Relaxed structures from a DFT study of interstitial H near the interface of SiO2 on GaN(1-100)

They can include metastable forms and reference structures, such as a clean host or a free molecule. Learned potentials proposed many of the starting structures, and made any amorphous part.

A periodic cell (Ga80H5N80O70Si35, charge +1), relaxed in r2SCAN:
270
Lattice="12.7344 0 0 0 10.3688 0 -0.7418 0.9081 25.2844" pbc="T T T"
N 10.894 4.71 0.415
Ga 10.906 2.735 0.595
N 4.571 4.844 0.619
Ga 1.394 8.046 0.607
N 10.852 9.895 0.645
N 1.464 10.035 0.598
Ga 1.405 2.797 0.685
N 7.713 4.616 0.696
N 1.396 4.75 0.669
Ga 10.932 7.941 0.653
Ga 7.74 8.021 0.693
Ga 4.594 2.885 0.799
Ga 4.551 8.065 0.804
N 4.623 10.018 0.827
Ga 7.733 2.703 0.945
N 7.699 9.99 0.902
Ga 12.521 0.241 1.496
Ga 9.338 5.367 1.547
Ga 12.483 5.427 1.471
N 12.513 2.191 1.574
Ga 2.969 5.482 1.593
N 9.343 7.315 1.628
N 12.549 7.379 1.587
Ga 9.347 0.214 1.725
Ga 2.987 0.285 1.693
N 2.983 2.236 1.684
N 9.407 2.159 1.726
Ga 6.168 5.429 1.65
N 2.921 7.423 1.673
N 6.161 7.373 1.684
Ga 6.149 0.27 1.838
N 6.112 2.209 1.832
Ga 12.512 2.824 3.414
N 2.974 4.811 3.434
N 9.349 4.775 3.42
N 12.506 4.787 3.35
Ga 12.533 8.009 3.424
N 12.529 9.973 3.376
Ga 9.374 2.823 3.521
Ga 2.969 2.856 3.502
N 6.154 4.803 3.493
Ga 2.943 8.026 3.502
Ga 6.16 8.001 3.522
Ga 9.352 7.972 3.466
N 9.353 9.93 3.528
N 2.968 9.983 3.502
Ga 6.15 2.854 3.606
N 6.151 9.95 3.613
Ga 1.354 5.43 4.337
Ga 10.947 5.42 4.344
Ga 10.965 0.224 4.38
Ga 1.354 0.25 4.37
N 1.358 2.206 4.381
N 10.964 2.18 4.413
Ga 4.549 5.444 4.399
Ga 7.769 5.423 4.389
N 1.357 7.381 4.415
N 4.542 7.389 4.428
N 7.764 7.367 4.424
N 10.959 7.369 4.392
Ga 4.543 0.248 4.459
Ga 7.772 0.228 4.455
N 4.539 2.203 4.46
N 7.777 2.187 4.45
Ga 1.365 2.836 6.216
Ga 10.943 2.829 6.236
N 1.367 4.792 6.194
N 4.562 4.796 6.242
N 7.764 4.784 6.234
N 10.939 4.785 6.202
Ga 1.373 8.019 6.248
Ga 10.956 8.008 6.232
N 1.37 9.974 6.218
N 10.952 9.962 6.228
Ga 4.556 2.842 6.273
Ga 7.769 2.83 6.271
Ga 4.551 8.018 6.266
Ga 7.76 8.01 6.257
N 4.55 9.968 6.28
N 7.762 9.961 6.283
N 2.952 2.196 7.15
Ga 2.954 5.433 7.134
Ga 9.358 5.419 7.15
Ga 12.52 5.426 7.142
N 6.165 2.195 7.171
N 9.36 2.191 7.189
N 12.522 2.192 7.16
Ga 6.168 5.427 7.151
N -0.197 7.378 7.206
N 2.955 7.385 7.205
N 6.152 7.377 7.176
N 9.367 7.371 7.163
Ga -0.205 10.606 7.156
Ga 2.951 10.611 7.161
Ga 6.155 10.607 7.166
Ga 9.366 10.604 7.161
Ga -0.222 2.835 8.979
Ga 2.964 2.838 8.965
Ga 6.17 2.838 8.994
Ga 9.344 2.83 9.022
N -0.217 4.793 8.994
N 2.959 4.796 8.974
N 6.175 4.792 8.998
N 9.355 4.781 8.999
Ga -0.179 8.018 9.049
Ga 6.151 8.016 9.009
Ga 9.368 8.015 8.987
N -0.204 9.965 8.997
N 2.96 9.972 8.998
N 6.151 9.965 8.997
N 9.357 9.969 9.004
Ga 2.963 8.028 9.052
N 1.372 2.18 9.866
N 4.567 2.186 9.872
N 10.937 2.197 9.949
Ga 4.563 5.44 9.873
Ga 7.773 5.404 9.936
Ga 10.931 5.408 9.942
Ga 1.375 5.454 9.9
N 7.77 7.358 9.882
Ga 1.382 10.587 9.93
Ga 4.555 10.596 9.911
Ga 7.742 10.62 9.888
Ga 10.949 10.609 9.915
N 7.745 2.207 9.963
N 4.554 7.391 9.988
N 10.955 7.364 9.954
N 1.404 7.401 10.079
Ga 1.383 2.873 11.635
Ga 4.558 2.846 11.664
N 1.368 4.839 11.72
N 4.566 4.806 11.684
Ga 7.777 8.029 11.666
N 4.535 9.965 11.742
N 7.728 9.974 11.698
N 10.958 9.955 11.748
Ga 7.717 2.828 11.818
Ga 10.939 2.841 11.779
N 7.793 4.772 11.804
N 10.906 4.791 11.803
Ga 4.59 8.032 11.839
Ga 10.943 8.01 11.756
N 1.388 9.944 11.764
Ga 1.421 8.026 11.981
N 2.953 2.248 12.536
N -0.157 2.161 12.627
Ga 2.993 5.412 12.65
N 6.251 7.325 12.637
Ga 9.327 10.58 12.617
N 6.09 2.139 12.731
N 9.341 2.144 12.659
Ga -0.216 5.351 12.726
Ga 6.153 5.369 12.653
N 9.336 7.416 12.682
Ga 6.137 10.543 12.686
Ga -0.19 10.562 12.697
Ga 2.965 10.632 12.722
Ga 9.345 5.43 12.811
N -0.231 7.314 12.908
N 3.097 7.385 13.109
H 9.37 2.423 13.642
Si 2.899 2.89 14.176
O 5.998 4.414 14.194
O 2.89 4.484 14.183
O 6.095 9.521 14.212
O 9.201 9.76 14.22
H 2.855 10.306 14.198
Si 0.041 2.78 14.256
Si 5.761 2.841 14.332
O -0.171 4.37 14.269
Si 6.372 7.949 14.283
Si 9.229 8.166 14.288
O -0.178 9.607 14.297
Si 12.132 8.087 14.445
O 9.497 5.062 14.598
O 1.512 2.329 14.801
O 4.273 2.375 14.837
Si 3.628 7.532 14.851
O 7.835 7.589 14.921
O 5.183 7.071 14.983
O 10.643 7.757 14.994
O 11.652 1.939 15.06
O 6.677 2.141 15.43
H 1.106 6.897 15.62
O 3.691 8.954 15.665
O 2.677 6.577 15.823
O 0.194 7.316 15.767
Si 9.364 4.718 16.162
O 7.904 4.139 16.491
Si 11.369 2.304 16.606
O 10.391 3.557 16.617
Si 7.282 2.7 16.814
O 8.269 1.483 17.128
O 0.042 2.738 17.261
O 9.613 5.892 17.25
Si 3.915 9.209 17.268
O 10.791 1.04 17.427
Si 2.785 6.454 17.495
Si 0.069 7.634 17.512
O 0.401 9.197 17.535
O 2.794 10.323 17.633
O 3.647 7.736 17.932
O 1.23 6.616 17.957
O 5.295 9.666 17.989
O 6.316 2.964 18.061
O 3.4 5.111 18.108
Si 9.364 1.08 18.203
O 11.429 7.336 18.215
Si 1.446 10.029 18.474
Si 10.063 6.538 18.651
Si 0.425 2.537 18.816
O 9.029 10.021 18.799
O 0.818 0.993 19.068
O 1.631 3.51 19.123
O 8.892 7.514 19.154
O 9.399 2.243 19.33
O 4.143 2.812 19.317
Si 3.109 4.036 19.32
Si 5.731 2.583 19.508
O 1.813 8.997 19.634
Si 5.62 9.878 19.6
O 6.035 1.045 19.848
O 11.932 2.954 19.752
O 10.43 5.608 19.939
Si 8.534 8.917 19.855
O 6.92 9.006 20.052
Si 10.585 2.395 20.431
O 4.278 9.586 20.483
O 6.347 3.462 20.722
O 3.181 4.691 20.778
O 3.295 7.238 20.849
Si 2.895 8.782 20.812
O 10.894 0.905 20.938
O 8.165 5.333 21.153
O 5.496 5.885 21.215
O 9.411 9.104 21.218
Si 9.762 5.081 21.34
O 10.085 3.498 21.49
Si 6.681 4.817 21.539
Si 3.896 5.92 21.51
O 12.051 8.986 21.77
Si 10.707 9.915 21.796
O 2.044 9.15 22.116
O 10.357 5.771 22.709
Si 0.573 9.293 22.791
O 3.48 5.833 23.079
O 0.316 10.881 23.108
O 6.679 4.686 23.158
O 10.531 10.439 23.305
O 2.632 0.889 23.84
O 8.213 11.053 23.821
O 8.27 6.596 23.931
O 5.43 11.082 23.885
Si 9.876 6.471 24.106
O 5.63 6.829 24.126
O 0.551 8.432 24.151
Si 9.745 1.045 24.288
Si 1.098 1.292 24.26
Si 6.895 5.856 24.251
O 10.094 2.61 24.362
O 0.791 2.856 24.364
Si 4.037 6.639 24.36
O 10.432 7.937 24.364
Si 6.863 1.18 24.544
Si 4.031 1.308 24.5
O 4.072 2.904 24.539
O 3.476 8.12 24.512
H 7.056 8.727 24.47
O 6.958 2.754 24.661
H 0.685 5.997 24.987

A periodic cell (Ga80H5N80O70Si35, charge +1), relaxed in HSE06:
270
Lattice="12.7344 0 0 0 10.3688 0 -0.7418 0.9081 25.2844" pbc="T T T"
N 10.895 4.704 0.425
Ga 10.904 2.73 0.6
N 4.574 4.834 0.637
Ga 1.392 8.046 0.606
N 1.46 10.036 0.607
Ga 1.404 2.795 0.693
N 7.714 4.611 0.705
N 1.395 4.747 0.678
Ga 10.932 7.937 0.659
Ga 7.736 8.016 0.702
N 10.851 9.891 0.654
Ga 4.592 2.876 0.808
Ga 4.55 8.053 0.804
N 4.62 10.009 0.834
Ga 7.73 2.696 0.945
N 7.696 9.985 0.913
Ga 12.518 0.24 1.5
Ga 9.338 5.364 1.547
Ga 12.482 5.426 1.474
N 12.51 2.189 1.581
Ga 2.968 5.48 1.597
N 9.342 7.312 1.633
N 12.55 7.378 1.593
Ga 9.345 0.213 1.726
Ga 2.985 0.281 1.694
N 2.981 2.232 1.691
N 9.402 2.157 1.73
Ga 6.17 5.424 1.655
N 2.919 7.421 1.676
N 6.157 7.367 1.692
Ga 6.145 0.266 1.839
N 6.112 2.205 1.839
Ga 12.509 2.825 3.417
N 2.971 4.812 3.441
N 9.347 4.776 3.425
N 12.504 4.788 3.357
Ga 12.532 8.009 3.425
N 12.526 9.974 3.381
Ga 9.37 2.823 3.522
Ga 2.966 2.855 3.505
N 6.152 4.803 3.5
Ga 2.941 8.026 3.501
Ga 6.157 8 3.524
Ga 9.35 7.972 3.467
N 9.35 9.931 3.531
N 2.965 9.983 3.505
Ga 6.148 2.853 3.609
N 6.147 9.949 3.616
Ga 1.351 5.431 4.339
Ga 10.944 5.422 4.346
Ga 10.961 0.225 4.38
Ga 1.351 0.252 4.37
N 1.356 2.208 4.385
N 10.96 2.183 4.416
Ga 4.547 5.444 4.401
Ga 7.768 5.423 4.39
N 1.355 7.382 4.418
N 4.538 7.389 4.43
N 7.762 7.368 4.426
N 10.957 7.371 4.393
Ga 4.539 0.249 4.457
Ga 7.769 0.229 4.453
N 4.536 2.204 4.464
N 7.774 2.189 4.454
Ga 1.361 2.84 6.216
Ga 10.939 2.833 6.235
N 1.363 4.796 6.199
N 4.558 4.8 6.246
N 7.761 4.789 6.239
N 10.936 4.79 6.207
Ga 1.369 8.022 6.247
Ga 10.953 8.012 6.23
N 1.367 9.978 6.219
N 10.949 9.967 6.229
Ga 4.551 2.846 6.272
Ga 7.766 2.835 6.27
Ga 4.545 8.022 6.264
Ga 7.757 8.013 6.255
N 4.544 9.972 6.28
N 7.758 9.965 6.282
Ga 2.95 5.439 7.133
Ga 6.165 5.432 7.148
Ga 12.516 5.432 7.142
N 2.948 2.202 7.153
N 6.16 2.201 7.171
N 9.355 2.197 7.189
N 12.519 2.197 7.16
Ga 9.355 5.426 7.151
N -0.2 7.384 7.207
N 2.951 7.391 7.207
N 6.147 7.383 7.173
N 9.364 7.378 7.161
Ga -0.208 10.61 7.153
Ga 2.946 10.615 7.157
Ga 6.15 10.611 7.159
Ga 9.362 10.609 7.155
Ga -0.228 2.842 8.975
Ga 2.959 2.846 8.964
Ga 6.166 2.847 8.989
Ga 9.341 2.841 9.018
N -0.223 4.8 8.998
N 2.953 4.804 8.978
N 6.17 4.8 9
N 9.351 4.791 9.004
Ga -0.188 8.025 9.047
Ga 6.146 8.024 9.001
Ga 9.368 8.023 8.982
N -0.205 9.973 8.996
N 2.955 9.979 8.996
N 6.144 9.974 8.99
N 9.351 9.979 8.995
Ga 2.956 8.034 9.05
N 1.369 2.189 9.868
N 4.562 2.196 9.875
N 10.933 2.209 9.944
Ga 7.769 5.416 9.935
Ga 10.926 5.423 9.946
Ga 1.365 5.465 9.894
Ga 4.561 5.451 9.861
N 7.763 7.368 9.869
Ga 1.377 10.591 9.927
Ga 4.551 10.602 9.899
Ga 7.737 10.632 9.873
Ga 10.943 10.617 9.905
N 7.738 2.22 9.959
N 4.548 7.4 9.987
N 10.951 7.376 9.953
N 1.399 7.409 10.082
Ga 1.357 2.883 11.63
Ga 7.778 8.047 11.647
Ga 4.567 2.857 11.66
N 1.363 4.847 11.725
N 4.561 4.815 11.684
N 4.531 9.977 11.733
N 7.719 9.992 11.679
N 10.948 9.967 11.726
Ga 7.718 2.844 11.811
Ga 10.932 2.858 11.771
N 7.785 4.787 11.809
N 10.905 4.806 11.808
Ga 4.592 8.043 11.834
Ga 10.948 8.02 11.765
N 1.389 9.954 11.765
Ga 1.385 8.034 11.987
N 2.946 2.278 12.533
N -0.166 2.164 12.622
N 9.336 2.159 12.644
Ga 2.985 5.454 12.562
N 6.251 7.351 12.62
Ga 9.325 10.595 12.592
N 6.083 2.157 12.737
Ga -0.229 5.39 12.742
Ga 6.156 5.396 12.653
N 9.322 7.435 12.656
Ga -0.21 10.559 12.692
Ga 2.963 10.618 12.706
Ga 6.14 10.559 12.669
Ga 9.343 5.454 12.819
N -0.243 7.34 12.897
N 3.106 7.36 13.111
H 9.367 2.43 13.626
Si 0.015 2.781 14.246
Si 2.881 2.776 14.177
O 5.917 4.434 14.184
O 2.853 4.451 14.173
O 6.078 9.554 14.195
O 9.166 9.79 14.189
H 2.911 10.377 14.213
Si 5.76 2.857 14.335
O -0.129 4.369 14.252
Si 6.386 7.99 14.261
Si 9.228 8.199 14.259
O -0.208 9.628 14.266
Si 12.159 8.092 14.504
O 9.478 5.051 14.594
O 1.489 2.321 14.813
O 4.265 2.398 14.859
Si 3.65 7.484 14.865
O 7.837 7.624 14.893
O 10.619 7.777 14.938
H 2.826 5.032 14.995
O 5.223 7.107 14.962
O 11.63 1.961 15.055
O 6.657 2.175 15.447
O 0.19 7.378 15.726
O 3.606 8.884 15.682
O 2.92 6.326 15.8
Si 9.357 4.731 16.166
O 7.892 4.153 16.487
Si 11.353 2.309 16.609
O 10.385 3.568 16.611
Si 7.264 2.73 16.838
O 8.236 1.509 17.156
O 0.028 2.705 17.272
O 9.589 5.893 17.256
Si 3.882 9.144 17.288
O 10.755 1.04 17.395
Si 0.103 7.562 17.352
Si 2.805 6.365 17.477
O 0.409 9.13 17.57
O 2.785 10.272 17.652
O 1.26 6.544 17.869
O 3.645 7.661 17.915
O 5.275 9.6 17.987
O 6.29 2.999 18.078
O 3.421 5.036 18.127
Si 9.353 1.096 18.205
O 11.502 7.246 18.165
Si 1.433 9.956 18.491
Si 10.121 6.543 18.631
Si 0.433 2.474 18.821
O 9.014 10.048 18.809
O 0.794 0.928 19.066
O 1.673 3.404 19.105
O 8.966 7.541 19.138
O 9.43 2.259 19.325
O 4.18 2.818 19.442
Si 3.109 4.003 19.36
Si 5.766 2.566 19.538
Si 5.633 9.848 19.585
O 1.858 8.958 19.66
O 6.069 1.015 19.791
O 11.967 2.929 19.771
Si 8.554 8.917 19.847
O 10.437 5.613 19.938
O 6.935 8.976 20.032
Si 10.603 2.402 20.437
O 4.306 9.595 20.497
O 6.437 3.392 20.759
O 3.084 4.725 20.787
Si 2.928 8.788 20.843
O 3.371 7.263 20.94
O 10.885 0.917 20.963
O 8.172 5.334 21.157
O 5.475 5.772 21.219
O 9.415 9.116 21.218
Si 9.771 5.091 21.332
O 10.104 3.511 21.486
Si 3.886 5.887 21.538
Si 6.709 4.773 21.554
O 12.054 9 21.779
Si 10.708 9.92 21.802
O 2.054 9.178 22.127
O 10.348 5.772 22.715
Si 0.579 9.305 22.791
O 3.486 5.783 23.111
O 0.312 10.887 23.12
O 6.724 4.678 23.175
O 10.523 10.429 23.316
O 8.209 11.042 23.839
O 2.627 0.891 23.857
O 5.425 11.07 23.898
O 8.275 6.611 23.961
Si 9.88 6.468 24.113
O 5.63 6.807 24.131
O 0.561 8.443 24.151
Si 9.741 1.036 24.297
Si 1.095 1.293 24.27
Si 6.906 5.855 24.26
O 10.085 2.598 24.376
O 0.789 2.854 24.376
Si 4.041 6.613 24.373
O 10.447 7.923 24.383
Si 4.029 1.3 24.51
O 3.48 8.091 24.525
H 7.032 8.727 24.474
Si 6.857 1.167 24.554
O 4.074 2.892 24.553
O 6.944 2.738 24.67
H 0.685 5.99 24.997

A periodic cell (Ga80H5N80O70Si35, net moment 1 μB), relaxed in HSE06:
270
Lattice="12.7344 0 0 0 10.3688 0 -0.7418 0.9081 25.2844" pbc="T T T"
N 10.895 4.727 0.398
Ga 10.907 2.753 0.577
Ga 10.933 7.96 0.638
Ga 1.387 8.069 0.634
N 10.855 9.915 0.639
N 1.471 10.058 0.604
Ga 1.406 2.819 0.677
N 7.713 4.633 0.698
N 1.4 4.77 0.665
N 4.583 4.863 0.671
Ga 7.735 8.042 0.675
Ga 4.598 2.904 0.804
Ga 4.552 8.089 0.818
N 4.626 10.039 0.82
Ga 7.733 2.717 0.922
N 7.701 10.011 0.887
Ga 12.521 0.262 1.486
Ga 9.341 5.384 1.526
Ga 12.481 5.444 1.454
N 12.511 2.21 1.557
Ga 2.964 5.501 1.601
N 9.338 7.332 1.598
N 12.537 7.394 1.586
Ga 9.348 0.235 1.704
Ga 2.992 0.306 1.685
N 9.406 2.177 1.703
N 2.984 2.254 1.672
Ga 6.181 5.448 1.664
N 2.92 7.442 1.675
N 6.166 7.391 1.676
Ga 6.154 0.289 1.823
N 6.121 2.225 1.821
N 12.498 4.798 3.329
Ga 12.506 2.837 3.397
N 2.966 4.821 3.43
N 9.344 4.787 3.393
Ga 9.344 7.985 3.433
Ga 12.52 8.021 3.411
N 12.523 9.985 3.357
Ga 9.368 2.836 3.497
Ga 2.964 2.867 3.491
N 6.155 4.812 3.491
Ga 2.939 8.04 3.496
Ga 6.161 8.015 3.508
N 9.347 9.942 3.5
N 2.966 9.996 3.487
Ga 6.152 2.865 3.594
N 6.149 9.963 3.591
Ga 1.348 0.26 4.348
Ga 1.342 5.437 4.319
Ga 10.936 5.428 4.318
Ga 7.77 0.238 4.432
Ga 10.955 0.234 4.355
Ga 4.541 0.258 4.438
N 1.352 2.214 4.355
N 4.537 2.211 4.436
N 7.777 2.196 4.427
N 10.955 2.189 4.384
Ga 7.772 5.431 4.373
Ga 4.546 5.452 4.384
N 1.347 7.388 4.383
N 4.542 7.396 4.396
N 7.766 7.375 4.392
N 10.941 7.377 4.355
Ga 1.353 2.836 6.192
Ga 7.763 2.832 6.25
Ga 10.927 2.831 6.209
N 1.35 4.79 6.164
N 4.555 4.795 6.214
N 7.76 4.784 6.206
N 10.917 4.784 6.164
Ga 1.357 8.019 6.211
Ga 4.547 8.019 6.232
Ga 7.759 8.013 6.224
Ga 10.93 8.011 6.19
N 1.359 9.975 6.184
N 4.544 9.969 6.248
N 7.755 9.963 6.249
N 10.935 9.965 6.191
Ga 4.548 2.842 6.251
N 2.943 2.192 7.114
N 6.158 2.193 7.138
N 12.507 2.189 7.118
Ga 2.942 5.428 7.097
Ga 6.165 5.423 7.118
Ga 9.347 5.418 7.131
Ga 12.495 5.421 7.1
N 2.946 7.378 7.136
N 6.154 7.373 7.116
N 9.354 7.371 7.133
N 12.507 7.371 7.127
Ga 2.941 10.606 7.127
Ga 6.149 10.606 7.134
Ga 9.354 10.603 7.135
Ga 12.514 10.606 7.115
N 9.349 2.19 7.162
Ga -0.245 2.823 8.943
Ga 2.95 2.826 8.936
N -0.261 4.775 8.934
N 2.944 4.782 8.926
Ga 6.154 8.007 8.945
N -0.227 9.957 8.939
N 2.948 9.953 8.949
Ga 6.16 2.827 8.967
Ga 9.329 2.824 9.002
N 6.173 4.777 8.95
N 9.335 4.773 8.97
Ga -0.229 8.008 8.959
Ga 2.947 8.006 8.98
Ga 9.352 8.007 8.966
N 6.146 9.957 8.951
N 9.34 9.962 8.964
N 1.353 2.16 9.81
N 4.554 2.167 9.832
Ga 1.333 5.425 9.825
Ga 4.56 5.418 9.816
N 7.75 7.348 9.848
N 7.728 2.197 9.937
N 10.923 2.188 9.916
Ga 7.756 5.392 9.915
Ga 10.908 5.399 9.922
N 1.341 7.373 9.905
N 4.566 7.37 9.865
N 10.938 7.353 9.909
Ga 1.362 10.574 9.872
Ga 4.543 10.58 9.863
Ga 7.729 10.608 9.857
Ga 10.937 10.597 9.875
Ga 1.346 2.814 11.597
Ga 4.547 2.802 11.639
N 1.302 4.761 11.617
N 4.572 4.751 11.61
Ga 7.756 8.008 11.642
Ga 4.586 8.014 11.702
Ga 10.95 7.984 11.734
N 1.361 9.938 11.691
N 10.943 9.933 11.684
N 4.537 9.951 11.683
N 7.716 9.956 11.657
Ga 7.698 2.824 11.8
Ga 10.927 2.835 11.754
N 7.77 4.768 11.777
N 10.878 4.782 11.779
Ga 1.323 8.004 11.765
N 2.93 2.203 12.507
Ga 2.942 5.348 12.471
N 2.963 7.28 12.485
N -0.187 2.123 12.605
N 9.324 2.131 12.615
Ga 6.12 5.359 12.624
N 6.206 7.32 12.625
N 9.328 7.399 12.621
Ga 6.126 10.532 12.642
Ga 9.326 10.567 12.557
N 6.08 2.126 12.725
Ga -0.222 5.351 12.689
Ga -0.214 10.524 12.657
Ga 2.947 10.568 12.684
Ga 9.322 5.416 12.815
N -0.228 7.307 12.843
H 2.997 7.546 13.493
H 9.356 2.395 13.6
Si 2.872 2.924 14.121
O 2.852 4.518 14.062
H 2.932 10.102 14.149
Si 0.02 2.766 14.227
O -0.227 4.342 14.204
O 5.991 4.407 14.162
Si 9.296 8.171 14.219
O 6.124 9.538 14.17
O -0.185 9.591 14.229
O 9.268 9.764 14.16
Si 5.74 2.843 14.328
Si 6.434 7.978 14.261
Si 12.223 8.049 14.477
O 9.346 4.985 14.601
O 1.503 2.356 14.764
O 4.236 2.418 14.8
O 7.908 7.628 14.853
O 10.679 7.701 14.889
O 11.674 1.931 15.084
O 5.434 7.091 15.163
Si 3.913 7.541 15.441
O 6.608 2.155 15.47
O 0.257 7.415 15.759
O 4.013 9 16.132
Si 9.29 4.685 16.183
O 3.188 6.396 16.296
Si 11.364 2.31 16.619
O 10.353 3.536 16.59
O 7.85 4.096 16.625
Si 7.243 2.635 16.868
O 8.292 1.449 17.082
O 9.569 5.877 17.242
O 0.007 2.762 17.323
O 10.793 1.033 17.432
Si 0.15 7.595 17.387
O 0.506 9.151 17.648
Si 3.983 9.264 17.714
Si 2.858 6.472 17.878
O 1.26 6.611 18.048
O 2.848 10.385 17.958
O 11.483 7.295 18.113
Si 9.365 1.091 18.195
O 6.304 2.714 18.168
O 3.617 7.818 18.378
O 5.374 9.709 18.378
O 3.466 5.175 18.592
Si 10.109 6.578 18.587
Si 1.427 10.012 18.646
Si 0.396 2.521 18.869
O 8.963 10.094 18.881
O 0.686 0.965 19.137
O 8.955 7.585 19.1
O 1.673 3.399 19.18
O 9.416 2.283 19.29
O 4.178 2.763 19.528
Si 3.099 3.944 19.577
Si 5.761 2.507 19.665
O 11.932 3.009 19.816
O 10.407 5.663 19.916
Si 8.594 8.923 19.908
O 1.798 9.079 19.884
Si 5.686 9.845 19.973
O 6.027 1.028 20.244
O 7.017 8.979 20.311
Si 10.556 2.451 20.431
O 6.444 3.494 20.746
O 4.35 9.42 20.807
O 10.855 0.972 20.98
O 3.135 7.111 20.982
Si 2.895 8.698 20.991
O 3.072 4.5 21.084
O 8.124 5.459 21.152
O 9.52 9.08 21.23
Si 9.72 5.153 21.302
O 5.384 5.819 21.275
O 9.999 3.562 21.454
Si 6.672 4.863 21.555
Si 3.795 5.816 21.64
O -0.636 9.03 21.781
Si 10.758 9.955 21.806
O 2.085 9.08 22.315
O 10.323 5.807 22.689
Si 0.578 9.287 22.851
O 0.332 10.881 23.136
O 6.716 4.726 23.172
O 3.442 5.79 23.22
O 10.552 10.451 23.321
O 2.639 0.937 23.843
O 8.223 11.064 23.816
O 5.433 11.103 23.879
O 8.264 6.652 23.961
Si 9.87 6.498 24.093
O 5.621 6.845 24.144
O 0.479 8.429 24.205
Si 9.752 1.06 24.282
Si 1.107 1.315 24.268
Si 6.899 5.893 24.262
O 10.096 2.622 24.353
O 0.784 2.873 24.362
Si 4.04 6.65 24.425
O 10.434 7.952 24.36
H 7.019 8.77 24.444
Si 6.87 1.194 24.53
Si 4.042 1.334 24.498
O 4.094 2.926 24.547
O 3.477 8.126 24.549
O 6.964 2.765 24.642
H 0.695 6.02 24.987
